Simulation summary

DFT-PBEsol run on W2B in I4/mcm, Ir substituting for W, 1 in 16 finished: substitution energy = 0.3 eV
DFT-r2SCAN run on SbS2, Bi on the S site (next to 1 Sb) in a sheet, 1 of 20 replaced finished: substitution energy = 1.7 eV
LAK run on Al7BSb8 in Imm2 finished: computed band gap = 0.6 eV
r2SCAN+SOC run on Zn5Pd6Hf in Cmmm, #65 finished: density of electronic states g(E) within roughly 0.4 eV on either side of the Fermi level = 0.311 states/eV per atom
DFT-r2SCAN run on Y2Ni3InGe4 in P-4m2 (remark: doubtful: the k-mesh, or the interpolation on it, may be too coarse) finished: length of lattice vector a = 4.076 Å, lattice constant c = 10.31 Å
DFT (LDA) run on Ge3SSeTe(010) slab in Cm, #8, film thickness 5.9 Å finished: CBM depth below vacuum = 4.5 eV
DFT-HSE06 run on Zn5Au6Mg(001) slab in Immm, #71, film thickness 6.6 Å finished: electron work function = 4.6 eV
WC run on TiCu3LiTe4 in P-43m, #215 finished: mean atomic volume = 24 Å³/atom
r2SCAN+rVV10 run on Pt4SSe6Te in P1, As substituting for S, 1 in 4 finished: substitution energy = 0.4 eV
DFT-HSE06 run on SnPd2La2, (100)-oriented film, slab thickness of about 12 Å, indexed in the ordered cell, La atoms nearest the surface replaced with Lu finished: electron work function = 3.3 eV
DFT-r2SCAN run on NiPd2, (001)-oriented film, ~12 Å slab cut parallel to {110} of the cubic parent structure, with Pt occupying the outermost Pd sites finished: electron work function = 5.0 eV
DFT-HSE06 run on Al2B2P3As(11-20) slab in P3m1, #156, film thickness 5.3 Å finished: specific surface energy = 0.6 J/m2
WC run on Ga3AlP3As in Pm, neutral P vacancy (next to 4 Ga), 32-atom cell, from the pure elements (remark: doubtful: it includes the strain energy of another functional's geometry) finished: formation enthalpy = 3.0 eV
DFT-r2SCAN run on β-moly disilicide in P6_222, #180, Te on the Si site, 1 of 18 replaced finished: substitution energy = 4.6 eV
HSE03+SOC run on ordered Cd0.8Zn0.2S0.8Se0.2 in Imm2, #44 finished: computed band gap = 1.7 eV
DFT-PBEsol run on Tl2ZrBr6 in C2/m, Pb substituting for Tl, 1 in 8 finished: computed largest energy gap near the Fermi level = 2.408 eV, computed E_gap (HOMO-LUMO) = 0.000 eV